{"compound": "CaWO4", "space_group": "C2/c", "system": "neutral W self-interstitial, 24-site supercell", "method": "DD-r2SCANH", "computed HOMO-LUMO energy gap ΔEHL [eV]": 3.166}
{"compound": "Sc4FeGa3", "space_group": "P4/mmm", "system": "(110) surface, 11.3 Å film", "method": "r2SCAN+rVV10", "computed band gap [eV]": 0.00}
{"compound": "ordered Sc3Hf1.5Ti0.5N4", "space_group": "Cm", "method": "GAM", "density of states N(E) averaged over approximately EF ± 0.4 eV [states/eV per atom]": 0.363}
{"compound": "Cu2FeAlO4", "space_group": "P-3m1", "system": "(11-20) surface, 7.0 Å film", "method": "r2SCAN+rVV10", "magnetization M [Bohr magnetons per atom]": 0.62}
{"compound": "BeZn2SeTe2", "space_group": "P3m1", "system": "(11-20) surface, 6.1 Å thick layer", "method": "HISS", "VBM depth below vacuum [eV]": 6.32}
{"compound": "Ta6VMo5C2N6", "space_group": "Cm", "system": "well-separated dopants", "method": "r2SCAN+D3(BJ)-ATM", "density of states N(E) averaged over approximately EF ± 0.4 eV [states/eV per atom]": 0.416}
{"compound": "Fe2B", "space_group": "I4/mcm", "system": "Mo atom occupying a Fe lattice site, on 1 of 16 sublattice sites", "method": "PBEsol", "substitution energy E_sub [eV]": 0.57}
{"compound": "InGaSTe", "space_group": "R3m", "system": "sheet, 1 layer", "method": "r2SCAN+D3(BJ)-ATM+SOC", "computed smallest direct gap [eV]": 1.766}